Computed values

When an ordered monolayer of the phosphonic acid C11H23O3P (R-PO(OH)2 → RPO3H* + H*, R = undec-10-enyl, H* on a surface anion) on (001) face of bare monoclinic HfO<sub>2</sub> (molecules packed at 2.53 per nm², 2 to a cell) is calculated with r²SCAN+rVV10 on rev-vdW-DF2 geometries (remark: this kind of calculation missed its lab check; such changes were mostly too negative; the surface may rebuild to a lower form; protons moved, so the layer isn't quite the equation's product; includes a rearrangement of the surface), the work function shift ΔΦ on coating (vacuum-level step, excluding band bending) is -1.88 eV.